Compound, Space group, System, Functional, Result
ScInN2, P4/mmm, "(110) surface, 4.6 Å film", r²SCAN, electron affinity 3.6 eV
ordered Cd₀.₂Zn₀.₈Se, No. 160, "(112̄0) face, 8.1 Å film", PET-OMAD-S (machine-learned potential), surface energy 0.3 J/m²
CuPt-ordered In₀.₅Ga₀.₅Sb, No. 160, "(112̄0) face, 8.9 Å film", PET-OMat-S (machine-learned potential), surface energy 0.4 J/m²
ordered Hf₀.₅Ti₀.₅MoO₄, No. 47, -, PBE, density of states within about 0.4 eV of the Fermi level 0.421 states/eV per atom; spin polarisation near the Fermi level 82.37 %; largest spin moment on one atom 1.591 μB